DFT results

A N–Sb defect pair (Nᵢ–Sb_Si) in diamond cubic Si [Fd3̄m] (net spin 0 μB at charge +2 and 1 μB at charge +1) was studied in HSE06 (remark: such values missed their lab check), where its E_rel (q = +2, from the q = +1 geometry) equals 0.16 eV, its Huang–Rhys factor for lattice relaxation after the charge-state change +1 → +2, evaluated in charge state +2 equals 8.1, its effective vibrational energy ħΩ of the charge +2 state along the +2/+1 configuration coordinate equals 20 meV, its E_rel (q = +1, from the q = +2 geometry) equals 0.12 eV, its Huang–Rhys factor for lattice relaxation after the charge-state change +2 → +1, evaluated in charge state +1 equals 5.0 and its effective vibrational energy ħΩ of the charge +1 state along the +2/+1 configuration coordinate equals 23 meV.

A N interstitial (Nᵢ) in InGaZnO₄ [P2/m] (with its cations ordered, net spin 2 μB at charge +1 and 1 μB at charge 0, in a metastable form at charge +1) was studied in HISS (remark: one charge is never the lowest (negative U); such values missed their lab check), where its E_rel (q = +1, from the q = 0 geometry) equals 1.45 eV, its Huang–Rhys factor for lattice relaxation after the charge-state change 0 → +1, evaluated in charge state +1 equals 45, its effective vibrational energy ħΩ of the charge +1 state along the +1/0 configuration coordinate equals 29 meV, its E_rel (q = 0, from the q = +1 geometry) equals 1.61 eV, its Huang–Rhys factor for lattice relaxation after the charge-state change +1 → 0, evaluated in charge state 0 equals 46 and its effective vibrational energy ħΩ of the charge 0 state along the +1/0 configuration coordinate equals 32 meV.

A Fe interstitial (Feᵢ) in low quartz (SiO₂) (net spin 3 μB at charge -1 and 2 μB at charge -2, in a metastable form at charge -1) was studied in HISS (remark: such values missed their lab check), where its E_rel (q = -1, from the q = -2 geometry) equals 1.40 eV, its Huang–Rhys factor for lattice relaxation after the charge-state change -2 → -1, evaluated in charge state -1 equals 53, its effective vibrational energy ħΩ of the charge -1 state along the -1/-2 configuration coordinate equals 21 meV, its E_rel (q = -2, from the q = -1 geometry) equals 1.54 eV, its Huang–Rhys factor for lattice relaxation after the charge-state change -1 → -2, evaluated in charge state -2 equals 63 and its effective vibrational energy ħΩ of the charge -2 state along the -1/-2 configuration coordinate equals 20 meV.

Within r2SCAN, Mg on Hf's site in monoclinic HfO2 [P21/c] (net spin 1 μB at charge +1 and 0 μB at charge 0) (remark: the same atoms are lower as another defect; from an extrapolated curve; such values missed their lab check) is found to have an E_rel (q = +1, from the q = 0 geometry) of 0.72 eV and a Huang–Rhys factor for lattice relaxation after the charge-state change 0 → +1, evaluated in charge state +1 of 21.